Within PBEsol ΔSCF on r2SCAN+rVV10 geometries, a Cl atom (bonded to Hf) of intact adsorbed HfCl4 on bare anatase TiO2(101) (coverage 0.86 per nm²) (remark: its lab check passed, but had no case like this) is found to have a Cl 2p3/2 core ionization energy (relative to the vacuum level of the surface with no adsorbate, calibrated using one experimental peak) of 203.51 eV.

The removal of one surface atom as SiF3(g) on silicon (111) surface, fully hydrogen-terminated with one H per top Si atom, after adsorbing 5.2 HF per nm² (periodic surface cell, 1.15 nm² in area) was studied in HSE06//r2SCAN+rVV10 (remark: not checked against measurements; a rebuilt layer, which a real surface needn't reach; an upper bound), where its removal energy at the easiest site found, with any ligands taken from the surface equals 2.81 eV.

Within LAK on r2SCAN geometries, an O atom (bonded to 2 Ga and 2 Zn; 4.00 Å from the defect) at an O vacancy holding one H (charge +1; as H on metal; the missing O was bonded to 1 Ga and 2 Zn; nearest metals Ga at 1.7 Å, Zn at 2.0 Å, Zn at 2.1 Å, Ga at 3.0 Å and Zn at 3.4 Å) in amorphous gallium-zinc oxide (1:2 Ga:Zn) (remark: such values missed their lab check; a learned potential made the glass) is found to have a ¹⁷O quadrupolar coupling constant C_Q of 3.44 MHz.

Fe substituting for Al at an undissociated basal screw dislocation in hexagonal aluminum nitride (AlN) in P6<sub>3</sub>mc (Burgers vector 1/3⟨11-20⟩, line along ⟨11-20⟩, core structure: shuffle set, in the middle of a six-membered ring, one defect per 12.4 Å of line) was studied in HSE06 on r2SCAN geometries (remark: the same calculation in r2SCAN missed its lab check in Si), where its E<sub>b</sub> to the dislocation (E<sub>b</sub> > 0 attractive), E<sub>F</sub> at midgap, q<sub>core</sub> = -1, q<sub>bulk</sub> = 0 equals 0.68 eV, its segregation energy to the dislocation for charge state +1, sign chosen so that positive means attraction equals 1.01 eV, its segregation energy to the dislocation for charge state 0, sign chosen so that positive means attraction equals 0.52 eV, its segregation energy to the dislocation for charge state -1, sign chosen so that positive means attraction equals 1.24 eV and its segregation energy to the dislocation for charge state -2, sign chosen so that positive means attraction equals 1.82 eV.